DFT results

Task: estimate the rev-vdW-DF2 result for *Mo(NH2)Cl → *MoCl + *NH2 on β-Mo2N(001) (Mo/N-terminated).
Answer: Mo–N distance in the transition state, breaking bond 2.97 Å, magnitude of the TS imaginary frequency with the slab atoms held fixed 169 cm-1, net Bader charge of the adsorbate at the transition state -0.51 e and zero-point energy correction to the forward activation energy -0.05 eV